DFT results

Ba₂Cu₂HfSe₄S [No. 8]
functional: LDA
remark: doubtful: it includes the strain energy of another functional's geometry
energy of mixing from Ba2Cu2HfS5 and Ba2Cu2HfSe5 in the C2/m structure: 7.799 meV/atom